amorphous InGaZnO4, O atom (neighbours Ga at 1.89 Å (which has 4 O), Zn at 2.05 Å (3 O), In at 2.18 Å (6 O), Zn at 2.23 Å (4 O); 3.64 Å from the defect) at an O vacancy holding one H (charge +1; as H on metal; the missing O was bonded to 2 Ga and 1 Zn; nearest metals Ga at 1.8 Å, Zn at 2.0 Å, Ga at 2.8 Å, Zn at 3.2 Å and In at 3.3 Å)
functional: HSE06 ΔSCF on r2SCAN geometries
remark: not checked against measurements; a learned potential made the glass; without the cell's charged background, about 0.2 eV higher per unit of positive charge
O 1s binding energy relative to the average for oxygen in the defect-free film: 0.36 eV

amorphous In-Ga-Zn oxide (In:Ga:Zn = 1:1:4), O atom (neighbours Ga at 1.82 Å (which has 4 O), Zn at 1.94 Å (4 O), Zn at 2.02 Å (4 O); 2.57 Å from the defect) at interstitial H (charge -1; as H on metal; nearest metals Zn at 1.6 Å, Zn at 1.8 Å, In at 2.9 Å, Zn at 3.0 Å and In at 3.3 Å)
functional: r2SCAN ΔSCF
remark: not checked against measurements; a learned potential made the glass; usually not the lowest form at this charge; without the cell's charged background, about 0.2 eV higher per unit of positive charge
O 1s binding energy relative to the average for oxygen in the defect-free film: -0.48 eV

(001)Si/HfSiO$_4$ structure, O atom (bonded to 2 Si at 1.64 Å with an angle of 144°; 4.1 Å from the defect's centre; 0.1 Å into the Si from the interface) at a Si dangling bond (backed by three Si) (charge 0; spin moment 1 μB; 0.6 Å into the Si from the interface) in a stack
functional: PBEsol ΔSCF on HSE06 geometries
remark: atoms' shifts narrowly missed their lab check; one small model of the interface; the mean of any spin-split line
O 1s BE shift vs. the same atom without the defect: 0.01 eV

amorphous indium gallium zinc oxide with an atomic ratio of In:Ga:Zn = 2:1:1, O atom (neighbours Zn at 2.03 Å (which has 3 O), Zn at 2.04 Å (4 O), In at 2.19 Å (5 O), In at 2.23 Å (6 O); 2.52 Å from the defect) at interstitial H (charge -1; as H on metal; nearest metals Zn at 1.7 Å, In at 2.0 Å, Ga at 2.7 Å, In at 3.2 Å and In at 3.3 Å)
functional: HSE06 ΔSCF on r2SCAN geometries
remark: not checked against measurements; a learned potential made the glass; usually not the lowest form at this charge; without the cell's charged background, about 0.2 eV higher per unit of positive charge
O 1s binding energy relative to the average for oxygen in the defect-free film: -0.91 eV

amorphous indium gallium zinc oxide with an atomic ratio of In:Ga:Zn = 1:1:2, O atom (neighbours Zn at 1.89 Å (which has 4 O), Zn at 1.98 Å (3 O), Zn at 2.05 Å (4 O), Zn at 2.27 Å (4 O); 2.54 Å from the defect) at an O vacancy holding two H (charge 0; as two H on metals; the missing O was bonded to 1 In and 3 Zn; nearest metals Zn at 1.8 Å, In at 2.1 Å, Zn at 2.1 Å, Zn at 2.6 Å and Zn at 3.5 Å)
functional: LAK ΔSCF on r2SCAN geometries
remark: not checked against measurements; a learned potential made the glass
O 1s binding energy relative to the average for oxygen in the defect-free film: 0.16 eV

amorphous Al$_2$O$_3$ with 7.2 OH groups/nm², O atom (bonded to C and Hf; accepting an H bond from O; one of 2 alike) of intact adsorbed Hf(OMe)4, θ = 0.90 nm⁻²
functional: HSE06 ΔSCF on r2SCAN+rVV10 geometries
remark: not checked against measurements; one small patch, and a learned potential made the glass; the surface is metastable, as it has a lower form; partly dissociated, with a bond stretched by over 18%; a bond of the surface opens
ΔBE(O 1s) vs. O bonded to C and Hf in Hf(OMe)4(g): -1.11 eV

beta-gallia (space group #12), N–N complex (NO–NO), charge +2, on the O site with 3 Ga at 1.84 to 1.94 Å, atom: O with 4 Ga at 1.91 to 2.07 Å, 3.2 Å from the defect
functional: PBEsol ΔSCF on r2SCAN geometries
remark: such values missed their lab check
O 1s binding energy shift with respect to the corresponding site in the pristine bulk: 0.84 eV
O 1s BE shift referenced to the mean over O sites in the pristine host: 0.96 eV

bare NiSi(010), in the setting Pnma, whose b is the shortest axis, O atom (bonded to C; one of 2 alike) of intact adsorbed CoCp(CO)2, coverage 0.89 per nm²
functional: r2SCAN ΔSCF on r2SCAN+rVV10 geometries
remark: not checked against measurements; the thin slab distorts; the surface is metastable, as it has a lower form; partly dissociated, with a bond stretched by over 18%; a bond of the surface opens
core-level O 1s binding-energy shift (relative to O bonded to C in gaseous CoCp(CO)2, after adding the adsorbate-free surface's work function): -2.92 eV
initial-state part of the O 1s shift (relative to O bonded to C in gaseous CoCp(CO)2, after adding the adsorbate-free surface's work function): -0.07 eV
final-state (screening) part of the O 1s shift (relative to O bonded to C in gaseous CoCp(CO)2, after adding the adsorbate-free surface's work function): -2.85 eV